* hexagonal Hf6MnAl2 (P-62m, hexagonal): DFT (r2SCAN) modulus of rigidity (G) 58.8 GPa, Young's modulus 149 GPa, Poisson's ratio 0.26, density 11 g/cm^3, bulk modulus −V(∂P/∂V) 105 GPa, universal anisotropic index 0.53
* orthorhombic Ti3GeO8 (C222, orthorhombic): DFT (r2SCAN) modulus of rigidity (G) 68.6 GPa, Young's modulus 185 GPa, Poisson's ratio 0.35, density 4.26 g/cm^3, bulk modulus −V(∂P/∂V) 196 GPa, universal anisotropic index 0.43
* Zn3TeO6 (C2/c): DFT (r2SCAN) modulus of rigidity (G) 54.7 GPa, Young's modulus 145 GPa, Poisson's ratio 0.32, density 6.15 g/cm^3, bulk modulus −V(∂P/∂V) 134 GPa, universal anisotropic index 0.37
* orthorhombic MgRu3B4 (Cmcm, orthorhombic): DFT (r2SCAN) modulus of rigidity (G) 143 GPa, Young's modulus 360 GPa, Poisson's ratio 0.26, density 7.47 g/cm^3, bulk modulus −V(∂P/∂V) 255 GPa, universal anisotropic index 0.19
* orthorhombic Ba2Ag3In2 (Cmcm, orthorhombic): DFT (r2SCAN) modulus of rigidity (G) 16.4 GPa, Young's modulus 43.3 GPa, Poisson's ratio 0.32, density 6.80 g/cm^3, bulk modulus −V(∂P/∂V) 40.3 GPa, universal anisotropic index 0.89
* Sc4IrCu2Al (R-3m): DFT (r2SCAN) modulus of rigidity (G) 47.4 GPa, Young's modulus 124 GPa, Poisson's ratio 0.30, density 6.22 g/cm^3, bulk modulus −V(∂P/∂V) 106 GPa, universal anisotropic index 0.54
* rhombohedral CaB2S4 (R-3, rhombohedral): DFT (r2SCAN) modulus of rigidity (G) 11.0 GPa, Young's modulus 29.6 GPa, Poisson's ratio 0.34, density 2.15 g/cm^3, bulk modulus −V(∂P/∂V) 27.0 GPa, universal anisotropic index 8.4
* triclinic ZnMn2CrO6 (P1, triclinic): r2SCAN+U modulus of rigidity (G) 73.1 GPa, Young's modulus 195 GPa, Poisson's ratio 0.34, density 5.42 g/cm^3, bulk modulus −V(∂P/∂V) 195 GPa, universal anisotropic index 0.89
* Pd17Se15 (Pm-3m): DFT (r2SCAN) modulus of rigidity (G) 34.4 GPa, Young's modulus 93.3 GPa, Poisson's ratio 0.36, density 8.13 g/cm^3, bulk modulus −V(∂P/∂V) 109 GPa, universal anisotropic index 0.06; vs observed: density = 8.3 g/cm³ (palladseite, measured specific gravity, synthetic)
* rhombohedral ZnAlPSe (R3m, rhombohedral): DFT (r2SCAN) modulus of rigidity (G) 40.9 GPa, Young's modulus 104 GPa, Poisson's ratio 0.27, density 3.91 g/cm^3, bulk modulus −V(∂P/∂V) 77.3 GPa, universal anisotropic index 0.62
* tetragonal Sc2ZnIn (P4/mmm, tetragonal): DFT (r2SCAN) modulus of rigidity (G) 44.3 GPa, Young's modulus 112 GPa, Poisson's ratio 0.26, density 5.52 g/cm^3, bulk modulus −V(∂P/∂V) 77.8 GPa, universal anisotropic index 2.3
* monoclinic TaMoS4 (Pm, monoclinic): r2SCAN+rVV10 modulus of rigidity (G) 38.0 GPa, Young's modulus 92.9 GPa, Poisson's ratio 0.22, density 5.99 g/cm^3, bulk modulus −V(∂P/∂V) 40.7 GPa, universal anisotropic index 5.6
* monoclinic BaSr2RhO6 (P2_1/c, monoclinic): DFT (r2SCAN) modulus of rigidity (G) 37.4 GPa, Young's modulus 99.2 GPa, Poisson's ratio 0.33, density 5.47 g/cm^3, bulk modulus −V(∂P/∂V) 94.4 GPa, universal anisotropic index 0.46
* orthorhombic Mn3Rh3Pt2 (Cmmm, orthorhombic): DFT (r2SCAN) modulus of rigidity (G) 98.5 GPa, Young's modulus 253 GPa, Poisson's ratio 0.28, density 12.6 g/cm^3, bulk modulus −V(∂P/∂V) 194 GPa, universal anisotropic index 0.62
* hexagonal CaCo2Ga9 (P6/mmm, hexagonal): DFT (r2SCAN) modulus of rigidity (G) 49.5 GPa, Young's modulus 125 GPa, Poisson's ratio 0.26, density 6.51 g/cm^3, bulk modulus −V(∂P/∂V) 87.6 GPa, universal anisotropic index 0.11
* rhombohedral CaRuRh2Ga4 (R-3m, rhombohedral): DFT (r2SCAN) modulus of rigidity (G) 55.5 GPa, Young's modulus 141 GPa, Poisson's ratio 0.27, density 7.73 g/cm^3, bulk modulus −V(∂P/∂V) 95.0 GPa, universal anisotropic index 1.2